DFT results

Formula & Case & Theory & Remark & Elastic stiffness coefficient c11 (Voigt notation) [GPa] & Elastic stiffness coefficient c12 (Voigt notation) [GPa] & Elastic stiffness coefficient c13 (Voigt notation) [GPa] & Elastic stiffness coefficient c33 (Voigt notation) [GPa] & Elastic stiffness coefficient c44 (Voigt notation) [GPa] \\
\hline
wurtzite-structure AlN with 33.3% of its cation sites occupied by Sb & stress-free, one quasi-random Al32Sb16N48 cell, single domain & r2SCAN+rVV10 & not checked against measurements; the gap is narrow, which makes responses unsure & 245 & 97 & 81 & 263 & 74 \\